{"formula": "Si2ON2", "sg": "Cmc21", "case": "Ru on Si's site", "xc": "HSE06", "remark": "less sure for a partly filled d or f shell; the carriers may be the host's own; a charge may not be stable; the host's gap may be too narrow", "trap level Et − Ev (4-/3-) [eV]": 6.27, "trap depth Ec − Et (4-/3-) [eV]": 0.32}
{"formula": "free-standing h-BN monolayer with an Sc adatom", "xc": "r²SCAN+rVV10", "remark": "such values missed their lab check", "trap level Et − Ev (1+/2+) [eV]": -1.34, "(+2/+1) transition level referenced to vacuum [eV]": -7.38, "trap level Et − Ev (0/1+) [eV]": 2.02, "(+1/0) transition level referenced to vacuum [eV]": -4.02}
{"formula": "monoclinic HfO2", "sg": "P21/c", "case": "Si on Hf's site next to a vacancy of O, in its lowest form at each charge", "xc": "HSE06", "remark": "not checked against measurements", "trap level Et − Ev (1-/0) [eV]": 4.52, "rate of change with pressure of ET − EV for the (0/-1) level [meV/GPa]": 5, "linear pressure coefficient of E_CBM − ε(0/-1) [meV/GPa]": -5}
{"formula": "Mg interstitial in a-MgAl2O4", "case": "average of the lowest-energy sites of the cells", "xc": "HSE06 on r²SCAN geometries", "remark": "not checked against measurements; a learned potential made the glass; charge or spin leaves the guest in some cells; a charge between them is left out, as it didn't stay on the guest", "trap level Et − Ev (0/2+) [eV]": 4.37}
{"formula": "3C-SiC", "sg": "F-43m", "case": "W dopant on a C site (WC)", "xc": "r²SCAN with HSE06 band edges", "remark": "spin-orbit coupling matters here, and is left out; less sure for a partly filled d or f shell; a charge may not be stable; an unsure finite-size correction", "trap level Et − Ev (2+/4+) [eV]": 0.02, "trap depth Ec − Et (2+/4+) [eV]": 2.20}
{"formula": "Ge", "case": "Mn at a substitutional site (MnGe), overall spin moment 3 μB when the defect charge is 0, 4 μB when it is -1", "observed": "Ge (Fd-3m): defect level above the valence band = 0.16 eV (for Mn, deep acceptor), defect level below the conduction band = 390 meV (single crystal, for Mn, acceptor, n-type, approximate, temperature-dependent resistivity)", "xc": "DD-r²SCAN", "remark": "may be a broken-symmetry spin state; depends on the cell's size", "trap level Et − Ev (1-/0) [eV]": 0.22, "trap depth Ec − Et (1-/0) [eV]": 0.49}
{"formula": "α-As2Se3", "case": "interstitial Cl (Cl_i)", "xc": "HSE06", "remark": "a lower state may be missing; this method missed its lab check", "trap level Et − Ev (1-/1+) [eV]": 0.83, "trap depth Ec − Et (1-/1+) [eV]": 1.23}
{"formula": "α-Ga2O3", "sg": "R-3c", "case": "interstitial Fe (Fe_i)", "xc": "r²SCAN with HSE06 band edges", "remark": "a lower state may be missing; less sure for a partly filled d or f shell; an unsure finite-size correction; the host's gap may be too narrow", "trap level Et − Ev (3+/4+) [eV]": 1.21, "trap depth Ec − Et (3+/4+) [eV]": 3.43, "trap level Et − Ev (2+/3+) [eV]": 2.33, "trap depth Ec − Et (2+/3+) [eV]": 2.31}